When OsSe2 (space group #58) is calculated with PET-MAD-S 1.6 (machine-learned potential), the lowest optical phonon at the zone centre (negative if imaginary) is 119.0 cm⁻¹.

When YN (space group #194) is calculated with MACE-MPA-0 (machine-learned potential), the lowest optical phonon at the zone centre (negative if imaginary) is 126.2 cm⁻¹.

We ran DFT-PBEsol on Cu2CdSnS4 (space group #121) (at the lattice parameters of Cu2CdSnSe4) and found that its lowest optical phonon at the zone centre (negative if imaginary) is 59.98 cm⁻¹.

When InGa2BAs4 (space group #156) is calculated with PET-OMat-S (machine-learned potential), the lowest optical phonon at the zone centre (negative if imaginary) is 11.06 cm⁻¹.

We ran DFT-PBEsol on tetragonal rutile SnO2 (-3% axial strain in the [001] direction) and found that its lowest optical phonon at the zone centre (negative if imaginary) is 95.71 cm⁻¹.

When Mg2TlAl (space group #216) is calculated with DFT-PBE, the lowest optical phonon at the zone centre (negative if imaginary) is 100.4 cm⁻¹.

We ran PET-OMAD-S+D3(BJ) (machine-learned potential) on HgZnSeTe (space group R3m) and found that its lowest optical phonon at the zone centre (negative if imaginary) is 24.67 cm⁻¹.

When Si3Ge5 (space group Pmm2) (+1.5% biaxial strain in the (100) plane, other dimensions held) is calculated with PET-OMat-S (machine-learned potential), the lowest optical phonon at the zone centre (negative if imaginary) is 82.37 cm⁻¹.

When In2AsP (space group P-4m2) (-1.2% biaxial strain in the (001) plane) is calculated with PET-OMAD-S (machine-learned potential), the lowest optical phonon at the zone centre (negative if imaginary) is 57.56 cm⁻¹.

When Na2TaNbS6 (space group R3) is calculated with SevenNet-0 (machine-learned potential), the lowest optical phonon at the zone centre (negative if imaginary) is 57.62 cm⁻¹.

We ran DFT-PBEsol on MgZn2O3 (space group #44) (+2.4% [001] uniaxial strain, lateral dimensions fixed) and found that its lowest optical phonon at the zone centre (negative if imaginary) is 119.8 cm⁻¹, its mean electronic relative permittivity is 4.218 and its long-wavelength refractive index (mean over directions) is 2.054.

When Pt2CuAl (space group #123) (+1.2% axial strain in the [001] direction) is calculated with DFT-PBEsol, the lowest optical phonon at the zone centre (negative if imaginary) is 95.77 cm⁻¹.

When LiZnH2 (space group #123) is calculated with DFT-PBEsol, the lowest optical phonon at the zone centre (negative if imaginary) is 152.0 cm⁻¹.

We ran MACE-MPA-0 (machine-learned potential) on PbCaSb4O12 (space group #162) and found that its lowest optical phonon at the zone centre (negative if imaginary) is 61.22 cm⁻¹.

When Hf4S5TeSe2 (space group Cm) is calculated with PET-MAD-S 1.6 (machine-learned potential), the lowest optical phonon at the zone centre (negative if imaginary) is 54.07 cm⁻¹.

When Cs2TlNiF6 (space group Fm-3m) is calculated with DFT-PBEsol, the lowest optical phonon at the zone centre (negative if imaginary) is 68.64 cm⁻¹.

We ran PET-MAD-S 1.6 (machine-learned potential) on YIn2AlN4 (space group I-4m2) and found that its lowest optical phonon at the zone centre (negative if imaginary) is -254.1 cm⁻¹.

When a sheet of MoTe2 (-2.4% biaxial strain in its plane) is calculated with DFT (LDA), the lowest optical phonon at the zone centre (negative if imaginary) is 119.9 cm⁻¹.

When Sr2CaO3 (space group #164) ((0001) in-plane biaxial strain of +2.4%) is calculated with SevenNet-0 (machine-learned potential), the lowest optical phonon at the zone centre (negative if imaginary) is 88.21 cm⁻¹.

We ran Tersoff (force field) on GeSi2 (space group #44) ((001) in-plane biaxial strain of -0.8%) and found that its lowest optical phonon at the zone centre (negative if imaginary) is 153.9 cm⁻¹.

When WGa3 (space group #139) is calculated with PW91, the lowest optical phonon at the zone centre (negative if imaginary) is 96.85 cm⁻¹.

We ran DFT-PBEsol on YHfC2 (space group #166) and found that its lowest optical phonon at the zone centre (negative if imaginary) is 157.5 cm⁻¹.

We ran PET-OMat-S (machine-learned potential) on Ni2W3 (space group #71) and found that its lowest optical phonon at the zone centre (negative if imaginary) is 52.02 cm⁻¹.

We ran DFT-PBEsol on ZnN2 (space group #139) and found that its lowest optical phonon at the zone centre (negative if imaginary) is -87.26 cm⁻¹.

When ordered SrHf0.5Zr0.5O3 (space group #25) is calculated with MACE-MPA-0 (machine-learned potential), the lowest optical phonon at the zone centre (negative if imaginary) is 44.65 cm⁻¹.

When ZrWC2 (space group #187) is calculated with PET-OMat-S (machine-learned potential), the lowest optical phonon at the zone centre (negative if imaginary) is 139.1 cm⁻¹.

We ran MACE-MPA-0 (machine-learned potential) on CaZnO2 (space group #166) and found that its lowest optical phonon at the zone centre (negative if imaginary) is 83.08 cm⁻¹.

When BiTe (space group Fm-3m) (+1.5% biaxial strain in the (110) plane, other dimensions held) is calculated with DFT (LDA), the lowest optical phonon at the zone centre (negative if imaginary) is 95.06 cm⁻¹.

When rutile TiO2 (+1% equibiaxial strain in (001), other strain components zero) is calculated with AM05, the lowest optical phonon at the zone centre (negative if imaginary) is -115.8 cm⁻¹.

When ordered W0.5Mo0.5S1.5Se0.5 (space group #156) ((0001) in-plane biaxial strain of +1%) is calculated with PBE+D3(BJ), the lowest optical phonon at the zone centre (negative if imaginary) is 30.01 cm⁻¹, the mean electronic relative permittivity is 12.73 and the long-wavelength refractive index (mean over directions) is 3.568.

When NiAl2 (space group #164) is calculated with DFT (LDA), the lowest optical phonon at the zone centre (negative if imaginary) is 178.0 cm⁻¹.

When half-Heusler ScPdSb ((110) in-plane biaxial strain of +0.75%) is calculated with DFT-PBEsol, the lowest optical phonon at the zone centre (negative if imaginary) is 169.8 cm⁻¹.